With r2SCAN+rVV10, we obtain for the (310) surface of AgZnInTe3 (C222_1, orthorhombic) an ionization potential of 5.33 eV.
With r2SCAN+U+rVV10, we obtain for the (110) surface of La4PtO8 (C2/m, monoclinic) an ionization potential of 3.56 eV.